Calculated properties

We ran DFT-PBEsol on NiPtTi<sub>2</sub>Ge<sub>2</sub> [R3m, rhombohedral] (remark: doubtful) and found that its ⟨ε<sub>∞</sub>⟩ is 20.89 and its long-wavelength index of refraction (isotropic average) is 4.571.
We ran DFT-PBEsol on AlInN<sub>2</sub> [P-4m2, tetragonal] (remark: doubtful) and found that its ⟨ε<sub>∞</sub>⟩ is 6.391, its directionally averaged lattice thermal conductivity κ<sub>L</sub> at 300 K is 104.2 W/(m·K), its 300 K lattice thermal conductivity (LTC) transverse to the c axis is 117.7 W/(m·K), its lattice thermal conductivity κ<sub>L</sub> along c at 300 K is 77.31 W/(m·K), its average κ<sub>L</sub> at 300 K (isotopically pure) is 105.4 W/(m·K) and its long-wavelength index of refraction (isotropic average) is 2.528.
We ran r²SCAN+D3(BJ) on AuRb<sub>2</sub>Cs<sub>2</sub>IBr<sub>2</sub> [Cmmm, orthorhombic] and found that its ⟨ε<sub>∞</sub>⟩ is 2.793 and its long-wavelength index of refraction (isotropic average) is 1.671.
We ran DFT-PBEsol on Cd<sub>2</sub>ZnMgS<sub>3</sub>Se [Cm, monoclinic] and found that its ⟨ε<sub>∞</sub>⟩ is 5.924 and its long-wavelength index of refraction (isotropic average) is 2.434.
When AuLaTe<sub>2</sub> [C2/m, monoclinic] is calculated with DFT-r2SCAN (remark: doubtful), the ⟨ε<sub>∞</sub>⟩ is 9.808 and the long-wavelength index of refraction (isotropic average) is 3.132.
When Zn<sub>4</sub>SiGeO<sub>8</sub> [F-43m, cubic] is calculated with PBEsol+U, the ⟨ε<sub>∞</sub>⟩ is 3.993, the long-wavelength index of refraction (isotropic average) is 1.998 and the birefringence Δn (n<sub>e</sub> − n<sub>o</sub>) is 0.000.
We ran DFT-r2SCAN on PdTlRbF<sub>3</sub>Br [Pm, monoclinic] (+2% isotropic strain within the (001) plane) and found that its ⟨ε<sub>∞</sub>⟩ is 3.142 and its long-wavelength index of refraction (isotropic average) is 1.772.
When ZrNa<sub>2</sub>F<sub>6</sub> [P-31m, trigonal] is calculated with DFT-r2SCAN, the ⟨ε<sub>∞</sub>⟩ is 2.033, the long-wavelength index of refraction (isotropic average) is 1.426 and the birefringence Δn (n<sub>e</sub> − n<sub>o</sub>) is 0.005.
We ran DFT-PBEsol on ZnSiSb<sub>2</sub> [I-42d, tetragonal] (remark: doubtful) and found that its ⟨ε<sub>∞</sub>⟩ is 17.09 and its long-wavelength index of refraction (isotropic average) is 4.134.